Calculations on Li on Zn's site in CuZn14Ga3Al6TaV7N32 [P1] with the study of a defect (r²SCAN, along one configuration coordinate) yield a defect Huang-Rhys factor S of 2.4 and an acceptor emission bandwidth at RT of 0.31 eV.
Calculations on the (210) surface of YScRu2 [Fm-3m] with r2SCAN yield a surface energy of 1.85 J/m².
With r2SCAN, we obtain for a (11-2) slab of monoclinic Nb6C5 a work function of 3.68 eV.
Calculations on a (01-15) slab of rhombohedral GaTaN2 [R3m] with r2SCAN (remark: may be polar) yield a surface energy of 1.13 J/m².